Simulation summary

Q: What does PBE0-D3(BJ)/SMD//B3LYP-D4 give for Si-Si bond cleavage in Si(SiH₃)F₂-SiH₃ (a cluster model of silicon) by HF in aqueous solution (6 added explicit waters, c(etchant) = 1 mol/L, along the associative path) (remark: this method missed its lab check; B3LYP-D4 and ωB97M-V disagree, so the saddle may be misplaced)?
A: The Gibbs free energy barrier at 25 °C (largest rise from the reactants or any preceding minimum) is 86.2 kJ mol⁻¹ and the base-10 logarithm of the per-bond Eyring rate in s⁻¹ at 25 °C and an etchant concentration of 1 mol L⁻¹ is -2.3.

Task: estimate the ωB97M-V/SMD//B3LYP-D4 result for the aqueous cleavage of the Y-O bond of Y(OH)F(H2O)-OY(OH)2(H2O) (a cluster model of Y2O3) by HCl (3 further explicit waters, etchant at 1 mol/L, its parts already together, an alternative to the lowest path found, a path on which the metal first binds the new group) (remark: this method missed its lab check; the metal has fewer neighbors than in many solids, so may react far more easily than its film; the metal may hold too few waters; ωB97M-V's barriers on metals are below measured ones; forms with a further bridge, which can be much lower, were left out).
Answer: Gibbs free energy barrier at 25 °C (largest rise from the reactants or any preceding minimum) 54.7 kJ mol⁻¹

Q: What does r²SCAN-D4/SMD//B3LYP-D4 give for OH⁻-induced rupture of the Si–Si bond in the model SiGe cluster SiH(GeH₃)₂-SiH₃ in water (3 added explicit waters, c(etchant) = 1 mol/L, along the associative path) (remark: this method missed its lab check)?
A: The Gibbs free energy barrier at 25 °C (largest rise from the reactants or any preceding minimum) is 67.6 kJ mol⁻¹ and the base-10 logarithm of the per-bond Eyring rate in s⁻¹ at 25 °C and an etchant concentration of 1 mol L⁻¹ is 1.0.

Q: What does r²SCAN-D4/SMD//B3LYP-D4 give for water-induced Si–C bond rupture in a low-κ organosilicate modeled as a Si(OSiH₃)₃-CH₃ cluster in aqueous solution (associative mechanism in pure water, 3 extra explicit H2O, alternative to the lowest-energy path found) (remark: this method missed its lab check)?
A: The Gibbs free energy barrier at 25 °C (largest rise from the reactants or any preceding minimum) is 190.3 kJ mol⁻¹.

Task: estimate the LC-ωPBE-D3(BJ)/SMD//B3LYP-D4 result for the aqueous SiF₃-F + NH₃ reaction (Si-F cleavage) (plus 3 explicit H2O, etchant conc. 1 M, proceeding associatively on a path other than the lowest found) (remark: this method missed its lab check; rough, as a constrained structure stands in for a saddle).
Answer: Gibbs free energy barrier at 25 °C (largest rise from the reactants or any preceding minimum) 76.3 kJ mol⁻¹

Task: estimate the r²SCAN-D4/SMD//B3LYP-D4 result for the aqueous cleavage of the Ge-Si bond of Ge(OH)2F-SiH3 (a cluster model of SiGe) by F⁻ (3 further explicit waters, etchant at 1 mol/L, an alternative to the lowest path found, associative path) (remark: this method missed its lab check; ωB97M-V's barriers for Ge and SiGe are far above those from measured etch rates).
Answer: Gibbs free energy barrier at 25 °C (largest rise from the reactants or any preceding minimum) 152.0 kJ mol⁻¹

Task: estimate the PBE0-D3(BJ)/SMD//B3LYP-D4 result for the aqueous cleavage of the Si-C bond of Si(CH2SiH3)2(OH)-CH2SiH3 (a cluster model of SiC or SiCO) by HF2⁻ (3 further explicit waters, etchant at 1 mol/L, an alternative to the lowest path found, dissociative path) (remark: this method missed its lab check; rough, as a constrained structure stands in for a saddle).
Answer: Gibbs free energy barrier at 25 °C (largest rise from the reactants or any preceding minimum) 167.2 kJ mol⁻¹

Task: estimate the DLPNO-CCSD(T)/CBS//B3LYP-D4 plus ωB97M-V/SMD solvation result for OH⁻-induced splitting of Ga(OH)₂(H₂O)-AsH₂ (GaAs model cluster) at its Ga–As bond under aqueous conditions (3 further explicit waters, etchant at 1 mol/L, an alternative to the lowest path found, hydrolysis) (remark: this method missed its lab check; the metal has fewer neighbors than in many solids, so may react far more easily than its film; the metal may hold too few waters; ωB97M-V's barriers on metals are below measured ones).
Answer: Gibbs free energy barrier at 25 °C (largest rise from the reactants or any preceding minimum) 122.2 kJ mol⁻¹

Task: estimate the ωB97M-V/SMD//B3LYP-D4 result for the oxidation of the Ga–P bond in the GaP cluster model GaCl₂(H₂O)-PH₂ by H₂O₂ in aqueous solution (alternative path (not the lowest found) via multi-step oxidation, 3 extra explicit waters, 1 M etchant) (remark: this method missed its lab check; probably too high, as this functional overestimates saddles with a long O-O bond; the metal has fewer neighbors than in many solids, so may react far more easily than its film; the metal may hold too few waters; ωB97M-V's barriers on metals are below measured ones).
Answer: Gibbs free energy barrier at 25 °C (largest rise from the reactants or any preceding minimum) 113.1 kJ mol⁻¹

Q: What does r²SCAN-D4/SMD//B3LYP-D4 give for the aqueous cleavage of the Si-Cl bond of Si(OSiH3)(OH)2-Cl (a cluster model of SiO2 with leftover Cl) by water (helped by HF) (3 further explicit waters, etchant at 1 mol/L, associative path) (remark: this method missed its lab check)?
A: The Gibbs free energy barrier at 25 °C (largest rise from the reactants or any preceding minimum) is 41.6 kJ mol⁻¹ and the base-10 logarithm of the per-bond Eyring rate in s⁻¹ at 25 °C and an etchant concentration of 1 mol L⁻¹ is 5.5.

Task: estimate the r²SCAN-D4/SMD//B3LYP-D4 result for Si–O bond breaking by HF₂⁻(aq) in the Si(OH)₃-OB(OH)₂ cluster model of borosilicate glass (3 added explicit waters, c(etchant) = 1 mol/L, along the associative path) (remark: this method missed its lab check).
Answer: Gibbs free energy barrier at 25 °C (largest rise from the reactants or any preceding minimum) 32.0 kJ mol⁻¹ and base-10 logarithm of the per-bond Eyring rate in s⁻¹ at 25 °C and an etchant concentration of 1 mol L⁻¹ 7.2

Q: What does ωB97M-V/C-PCM//B3LYP-D4 give for Si–N bond cleavage in the silicon oxynitride cluster model Si(OSiH₃)₃-NHSiH₃ by HF together with H₃O⁺ in aqueous solution (with 3 extra water molecules treated explicitly, 1 mol L⁻¹ preassembled etchant, via an associative pathway) (remark: this method missed its lab check; ωB97M-V's Si-N barriers are far below those from measured etch rates)?
A: The Gibbs free energy barrier at 25 °C (largest rise from the reactants or any preceding minimum) is 32.3 kJ mol⁻¹ and the decadic logarithm of the Eyring–Polanyi rate per bond in s⁻¹ at 25 °C with the pre-formed etchant complex at 1 mol dm⁻³ is 7.1.

Task: estimate the ωB97M-V/SMD//B3LYP-D4 result for rupture of the Si–O linkage of Si(OSiH₃)₃-OH (a molecular model of SiO₂) on attack by HF together with HCl in water (3 more waters included explicitly, 1 mol dm⁻³ etchant with its components already associated, proceeds associatively, not by the lowest path found) (remark: this method missed its lab check).
Answer: Gibbs free energy barrier at 25 °C (largest rise from the reactants or any preceding minimum) 65.9 kJ mol⁻¹

Q: What does PBE0-D3(BJ)/SMD//B3LYP-D4 give for aqueous-phase rupture of the Si–O linkage by HF in SiF₃-OAs(OH)₂ (a cluster mimicking oxide doped with arsenic) (plus 3 explicit H2O, etchant conc. 1 M, proceeding associatively on a path other than the lowest found) (remark: this method missed its lab check; a structure keeps a stray imaginary mode)?
A: The Gibbs free energy barrier at 25 °C (largest rise from the reactants or any preceding minimum) is 42.0 kJ mol⁻¹.

Q: What does ωB97M-V/SMD//B3LYP-D4 give for Si-H cleavage by HF₂⁻(aq) in Si(SiH₃)(OH)₂-H (cluster model for Si) (3 added explicit waters, c(etchant) = 1 mol/L, along the associative path) (remark: this method missed its lab check)?
A: The Gibbs free energy barrier at 25 °C (largest rise from the reactants or any preceding minimum) is 49.1 kJ mol⁻¹, the base-10 logarithm of the per-bond Eyring rate in s⁻¹ at 25 °C and an etchant concentration of 1 mol L⁻¹ is 4.2 and the common logarithm of the per-bond second-order rate constant k_2 in L mol⁻¹ s⁻¹ (Eyring theory, 25 °C, infinite dilution) is 4.2.

Q: What does r²SCAN-D4/SMD//B3LYP-D4 give for HF₂⁻-induced splitting of In(OH)₂(H₂O)-OIn(OH)₂(H₂O) (In₂O₃ model cluster) at its In–O bond under aqueous conditions (3 extra explicit H2O, [etchant] = 1 M, incoming ligand coordinates to the metal first) (remark: this method missed its lab check; the metal has fewer neighbors than in many solids, so may react far more easily than its film; the metal may hold too few waters; ωB97M-V's barriers on metals are below measured ones; forms with a further bridge, which can be much lower, were left out)?
A: The Gibbs free energy barrier at 25 °C (largest rise from the reactants or any preceding minimum) is 34.4 kJ mol⁻¹ and the base-10 logarithm of the per-bond Eyring rate in s⁻¹ at 25 °C and an etchant concentration of 1 mol L⁻¹ is 6.8.

Task: estimate the r²SCAN-D4/SMD//B3LYP-D4 result for the oxidative attack of H₂O₂ on the Si–Si bond of Si(OH)₃–SiH₃ (a cluster representing silicon) in water (2 extra explicit H2O, [etchant] = 1 M, multistep oxidation pathway) (remark: this method missed its lab check).
Answer: Gibbs free energy barrier at 25 °C (largest rise from the reactants or any preceding minimum) 62.4 kJ mol⁻¹ and base-10 logarithm of the per-bond Eyring rate in s⁻¹ at 25 °C and an etchant concentration of 1 mol L⁻¹ 1.9

Q: What does ωB97M-V/C-PCM//B3LYP-D4 give for F⁻-induced rupture of the Ge–Ge bond in the model SiGe cluster GeH(SiH₃)₂-GeH₃ in water (3 additional explicit water molecules, 1 M etchant, direct pathway without adduct formation) (remark: this method missed its lab check; ωB97M-V's barriers for Ge and SiGe are far above those from measured etch rates)?
A: The Gibbs free energy barrier at 25 °C (largest rise from the reactants or any preceding minimum) is 156.5 kJ mol⁻¹ and the base-10 logarithm of the per-bond Eyring rate in s⁻¹ at 25 °C and an etchant concentration of 1 mol L⁻¹ is -14.6.

Q: What does ωB97M-V/SMD//B3LYP-D4 give for the aqueous cleavage of the Si-O bond of Si(CH3)3-OSi(CH3)2(OSi(CH3)3) by OH⁻ (3 added explicit waters, c(etchant) = 1 mol/L, along the associative path) (remark: this method missed its lab check)?
A: The Gibbs free energy barrier at 25 °C (largest rise from the reactants or any preceding minimum) is 83.6 kJ mol⁻¹, the base-10 logarithm of the per-bond Eyring rate in s⁻¹ at 25 °C and an etchant concentration of 1 mol L⁻¹ is -1.9 and the common logarithm of the per-bond second-order rate constant k_2 in L mol⁻¹ s⁻¹ (Eyring theory, 25 °C, infinite dilution) is -1.9.

Task: estimate the ωB97M-V/SMD//B3LYP-D4 result for hydrolytic cleavage of the silicon–carbon bond in Si(OH)₃-CH₂SiH₃ (a molecular model for SiC or SiCO) by H₃O⁺ in aqueous acid (2 additional explicit waters, etchant concentration 1 mol/L, direct mechanism with no adduct formation, alternative to the lowest-energy path located) (remark: this method missed its lab check; probably too high, as the hydronium must stay beside the bond).
Answer: Gibbs free energy barrier at 25 °C (largest rise from the reactants or any preceding minimum) 150.6 kJ mol⁻¹

Task: estimate the PBE0-D3(BJ)/SMD//B3LYP-D4 result for the aqueous cleavage of the Si-N bond of SiF3-N(SiH3)2 (a cluster model of silicon nitride) by F⁻ (3 further explicit waters, etchant at 1 mol/L, associative path) (remark: this method missed its lab check; ωB97M-V's Si-N barriers are far below those from measured etch rates).
Answer: Gibbs free energy barrier at 25 °C (largest rise from the reactants or any preceding minimum) 55.0 kJ mol⁻¹ and base-10 logarithm of the per-bond Eyring rate in s⁻¹ at 25 °C and an etchant concentration of 1 mol L⁻¹ 3.2

Task: estimate the DLPNO-CCSD(T)/CBS//B3LYP-D4 plus ωB97M-V/SMD solvation result for the oxidation of the Si–Si bond in the silicon cluster model SiH(SiH₃)₂–SiH₃ by aqueous peracetic acid (etchant conc. 1 M, single-step oxidation, 3 added explicit H₂O) (remark: this method missed its lab check).
Answer: Gibbs free energy barrier at 25 °C (largest rise from the reactants or any preceding minimum) 110.8 kJ mol⁻¹ and base-10 logarithm of the per-bond Eyring rate in s⁻¹ at 25 °C and an etchant concentration of 1 mol L⁻¹ -6.6

Q: What does LC-ωPBE-D3(BJ)/SMD//B3LYP-D4 give for the aqueous cleavage of the Sn-O bond of Sn(OH)3-OGa(OH)2(H2O) (a cluster model of an oxide of In, Ga, Zn or Sn, such as IGZO or ITO) by H3PO4 (3 further explicit waters, etchant at 1 mol/L, a path on which the metal first binds the new group) (remark: this method missed its lab check; rough, as its top isn't a saddle; the metal has fewer neighbors than in many solids, so may react far more easily than its film; the metal may hold too few waters; ωB97M-V's barriers on metals are below measured ones; forms with a further bridge, which can be much lower, were left out)?
A: The Gibbs free energy barrier at 25 °C (largest rise from the reactants or any preceding minimum) is 57.3 kJ mol⁻¹ and the base-10 logarithm of the per-bond Eyring rate in s⁻¹ at 25 °C and an etchant concentration of 1 mol L⁻¹ is 2.8.

Task: estimate the ωB97M-V/SMD//B3LYP-D4 result for the breaking of the Si-N bond by OH⁻(aq) in SiN_x modeled as the cluster Si(NH₂)₂F-NH₂ (3 added explicit waters, c(etchant) = 1 mol/L, along the associative path) (remark: this method missed its lab check; ωB97M-V's Si-N barriers are far below those from measured etch rates).
Answer: Gibbs free energy barrier at 25 °C (largest rise from the reactants or any preceding minimum) 63.8 kJ mol⁻¹, base-10 logarithm of the per-bond Eyring rate in s⁻¹ at 25 °C and an etchant concentration of 1 mol L⁻¹ 1.6 and common logarithm of the per-bond second-order rate constant k_2 in L mol⁻¹ s⁻¹ (Eyring theory, 25 °C, infinite dilution) 1.6